Calculated properties

| Compound | Space group | Method | Magnetic moment per atom [μB per atom] |
|---|---|---|---|
| SrLaMnNbO6 | Pc | r2SCAN+U | 0.00 |